DFT results

## amorphous ternary oxide containing indium and gallium in a mole ratio of 3 to 1, Ga atom (bonded to 4 O; 3.19 Å from the defect) at an O vacancy (charge 0; the missing O was bonded to 1 In and 2 Ga; nearest metals Ga at 1.6 Å, Ga at 1.9 Å, In at 2.0 Å, Ga at 3.2 Å and In at 3.2 Å)
HSE06 on r²SCAN geometries results
remark: such values missed their lab check; a learned potential made the glass
quadrupole coupling C_Q of ⁷¹Ga: 17.9 MHz

## a-InGaZnO<sub>4</sub> cooled at a rate of 3 × 10¹² K/s, Ga atom (bonded to 5 O; 3.71 Å from the defect) at an O vacancy (charge +2; the missing O was bonded to 2 Ga and 1 Zn; nearest metals Ga at 1.9 Å, Ga at 2.0 Å, Zn at 2.7 Å, Zn at 2.8 Å and Zn at 3.2 Å)
HSE06 on r²SCAN geometries results
remark: such values missed their lab check; a learned potential made the glass; the sign means little, as η is near 1
quadrupole coupling C_Q of ⁷¹Ga: 16.1 MHz